{"compound": "nickel monosilicide (NiSi)", "system": "(001) film, t ≈ 11 Å, outermost Si atoms replaced with Al", "method": "DFT (LDA)", "work function φ [eV]": 4.2}